DFT results

| crystal | case | theory | remark | result |
|---|---|---|---|---|
| gas-phase reaction SiCl3N(C(CH3)(NCH(CH3)2))(CH(CH3)2) → SiCl3N(C(CH3)(NCH(CH3)2))(CHCH3) + CH3 | - | ωB97M(2)//PBE0-D3(BJ) | not checked against measurements | ΔrH(298 K) 331.7 kJ mol⁻¹ |
| bond cleavage in MoNI2* yielding MoNI* and I* on the Mo/N-terminated (001) facet of β-phase Mo2N | - | r2SCAN+rVV10//rev-vdW-DF2 | this method puts whole depositions too far uphill | reaction energy for separately adsorbed reactants and products -0.55 eV |
| amorphous InGaZnO4 | O atom (bonded to 1 In, 1 Ga and 1 Zn; 3.32 Å from the defect) at interstitial H (charge -1; as a hydroxyl; nearest metals Zn at 2.4 Å, Ga at 2.5 Å, Ga at 2.5 Å, In at 2.7 Å and Zn at 3.2 Å) | r2SCAN | not checked against measurements; a learned potential made the glass; metals trap two of the electrons, and in HSE06 such forms are almost never as stable as charge +1; includes a lasting rearrangement of the glass; without the cell's charged background, about 0.2 eV higher per unit of positive charge; with the core hole its sign may differ | ΔEB(O 1s, initial state) with respect to the pristine-film O average -0.57 eV; initial-state chemical shift of the O 1s XPS binding energy from the same atom's defect-free value -0.07 eV |
| the gas-phase dissociative ionization e⁻ + CH3CHFCH3 → CH3CHFCH2 + H⁺ + 2 e⁻ | parent molecule: 2-fluoropropane | ωB97M-V//ωB97X-D3(BJ) | - | thermochemical onset at 0 K 17.82 eV |
| gaseous CF4 | name: carbon tetrafluoride | ωB97M-V//ωB97X-D3(BJ) | - | F 2p character of the orbital vacated on vertical ionization 100 %; √⟨r²⟩ of the orbital emptied upon vertical ionization 1.5 Å |
| O-site Cl dopant in amorphous InGaZnO (In/Ga/Zn = 3/2/1) | Fermi energy at the conduction band edge, ½Cl2 and ½O2 reference states, O site formerly bound to Ga (1.82 Å), Zn (1.88 Å), In (2.14 Å) | HISS | a learned potential made the glass; not checked against measurements; one site in one model | defect formation energy, q = +1 2.33 eV; defect formation energy, q = -1 3.95 eV |
| β-Si3N4(0001) with 6.0 × 10^14 cm⁻² NH2 and 6.0 × 10^14 cm⁻² NH | etch step (*N)2(*NH)SiF + CHF3(g) → (*N)2SiF2 + *NH(CHF2) (CHF3 breaking the Si-N back bond (to *NH)), simulation cell with a 1.50 nm² cross-section parallel to the surface | RPBE//r2SCAN+rVV10 | r2SCAN+rVV10 missed its lab check on barriers | intrinsic barrier from the adsorbed state 5.09 eV; TS energy relative to separated reactants 5.24 eV; backward reaction barrier 1.21 eV; max_(i<j) (Ej − Ei) along the reaction path 5.24 eV |
| gaseous SeBr4 | name: selenium tetrabromide | ωB97X-D3(BJ) | - | zero-point energy 0.099 eV; lowest normal-mode frequency (harmonic) 60 cm-1; largest harmonic wavenumber 326 cm-1 |
| interstitial hydrogen near the interfaces of a Hf0.5Zr0.5O2/SiO2 bilayer dielectric on Si(001) | 1.4 Å into the amorphous Hf0.5Zr0.5O2 from interface 3, the second interface of SiO2 with Hf0.5Zr0.5O2, bonded to 1 O at charge +1, bonded to 2 Hf + 1 Zr at charge -1 | HSE06 | one site in one model; its depth differs with its charge | net spin moment of the cell at charge -1 0.00 μ_B; length of the shortest bond formed by the H atom, with Hf, charge state -1 2.003 Å; q_IAO(H), charge state -1 -0.33 e |
| product complex of the gas-phase abstraction Pt(acac)2 + OH → Pt(CH3C(O)CHC(CH2)O)(acac) + H2O | doublet; acac: acetylacetonate | ωB97X-D3(BJ) | - | length of the C–H bond that is cleaved in the reaction 4.34 Å; C–H Mayer BO (bond cleaved in the reaction) 0.00; separation of the oxygen and hydrogen atoms between which the reaction forms a bond 0.96 Å; Mayer bond order for the oxygen–hydrogen bond established in the course of the reaction 0.99 |
| Na-substituted SrTiO3 perovskite (2 Na replacing Sr, 1 O vacancy, 4-f.u. cell) | lowest-energy configuration found, zero stress, space group Cm, pseudocubic axes with a ≤ b ≤ c | PBEsol | the same calculation in r2SCAN+rVV10 missed its lab check; omits the quantum motion that keeps real SrTiO3 non-polar | soft-mode wavenumber along a 117 cm-1; polar soft-mode frequency ωSM along b 185 cm-1; soft-mode frequency (E ∥ c) 112 cm-1; fraction of the a-axis ionic permittivity due to the soft mode 0.18; proportion of the ionic dielectric response along b arising from the soft phonon 0.17; soft-mode fraction of the ionic dielectric constant along c 0.13 |
| gaseous Pd(MeCp)(allyl) | - | PBE0-D3(BJ) | - | total dipole moment 0.93 D; HOMO level -5.39 eV; calculated frontier orbital energy gap 4.35 eV; zero-point correction 477.4 kJ mol⁻¹; S⦵(298 K) 428 J/(mol K); strongest infrared absorption peak, harmonic wavenumber 792 cm-1 |